DFT results

Calculations on trigonal Br6CsSbZn (P312) with DFT-PBEsol (remark: doubtful) yield a hole mass (harmonic mean over directions) of 5.626 m_e. With DFT (LDA), we obtain for orthorhombic CdClI3Rb2 (Immm) (remark: doubtful) a hole mass (harmonic mean over directions) of 1.273 m_e. With optB88-vdW, we obtain for orthorhombic Cl6Fr2In3Tl (Amm2) a hole mass (harmonic mean over directions) of 0.767 m_e. Calculations on MgCdZnS3 (P1) with DFT-PBEsol yield a hole mass (harmonic mean over directions) of 0.441 m_e, a shear modulus (Hill average) of 21.97 GPa, a Young's modulus (Hill average) of 59.24 GPa, a Poisson's ratio (Hill average) of 0.348 and a longitudinal speed of sound in a polycrystal of 5.016 km/s.